Boltzmann equation in PET-MAD, on a structure that the potential relaxed and DFT didn't run on rhombohedral ZnAlAsSe in R3m, #160, temperature: 300, grain: 20 finished: κl,avg (grain size 20 nm, 300 K, MLIP-BTE) = 4.32 W/m-K